compound; space group; case; method; remark; formation enthalpy [eV]; experiment
hexagonal HfMoPb2S4; P-6m2; neutral molybdenum vacancy (VMo), 32-atom supercell, referenced to the pure elements; DFT-PBEsol; -; 3.8; -
Zr2InC MAX phase; -; neutral carbon self-interstitial (C_i), 32-atom supercell, referenced to the pure elements; PET-OMat-S (machine-learned potential); -; 1.9; -
cubic Pt; Fm-3m; neutral platinum vacancy (VPt), 27-atom supercell, referenced to the pure elements; GFN1-xTB (tight binding); -; -0.3; Pt (Fm-3m): vacancy formation energy = 1.5 eV (approximate)
3C-SiC; F-43m; neutral interstitial hydrogen atom (H_i), C-rich case, periodic cell with 54 atoms; AM05; doubtful: it includes the strain energy of another functional's geometry; 2.3; -
zircon-type ThSiO4; -; neutral oxygen vacancy (VO), 36-atom supercell, referenced to the pure elements; DFT-PBEsol; -; 6.0; -
rhombohedral Au5Sb; R32; neutral interstitial nitrogen atom (N_i), Au-rich case, periodic cell with 24 atoms; PET-OMat-S (machine-learned potential); -; 2.9; -
Nb2WMoSe8; Pmm2; neutral W interstitial, 24-atom cell, from the pure elements; revTPSS; doubtful: it includes the strain energy of another functional's geometry; 2.1; -
hexagonal LaRu3C2; P6/mmm; neutral ruthenium antisite on the lanthanum site (RuLa), 36-atom supercell, referenced to the pure elements; MACE-MPA-0 (machine-learned potential); -; 2.4; -
trigonal ordered AlSe0.75S0.25; P3m1; neutral selenium vacancy (VSe) (site 3 of 3), 32-atom supercell, referenced to the pure elements; SevenNet-l3i5+D3(BJ) (machine-learned potential); -; 3.0; -
tetragonal CuInGeSe4; I-4; neutral indium vacancy (VIn), 35-atom supercell, referenced to the pure elements; DFT-r2SCAN; -; 3.6; -
monoclinic W2MoS6; Cm; neutral tungsten antisite on the sulfur site (WS) (site 2 of 6), 36-atom supercell, referenced to the pure elements; rVV10; -; 6.0; -
trigonal ordered W0.25Mo0.75N; P-3m1; neutral molybdenum antisite on the tungsten site (MoW), 32-atom supercell, referenced to the pure elements; DFT-PBE; doubtful: it includes the strain energy of another functional's geometry; -0.6; -